First-principles data

r2SCAN+rVV10 run on yttrium rhodium silicide YRh3Si2 (space group No. 66) finished: total magnetic moment per atom = 0.00 μB per atom
r²SCAN run on alpha-NaFeO2-type potassium bismuth sulfide finished: me* = 0.29 m0